DFT results

crystal & symmetry & functional & log moment slope with log volume & hydrostatic bulk modulus [GPa] \\
\hline
Sr$_{3}$Co$_{4}$Ge$_{4}$ & I$\bar{4}$3m, cubic & r2SCAN & 2.41 & 71.4 \\